Simulation summary

| crystal | space group | system | method | remark | result |
|---|---|---|---|---|---|
| Rh3Ni | Pm-3m | Ag substituting for Ni, 1 in 8 | HSE12s | doubtful | total spin magnetic moment of the cell 40.05 μ_B |
| NbMo<sub>11</sub>Al<sub>4</sub> | Amm2, No. 38 | Al-site Cd (next to 11 Mo and 1 Nb), 1/8 substitution | r2SCAN | - | average DOS within approximately ±0.4 eV of the Fermi level 0.406 states/eV per atom |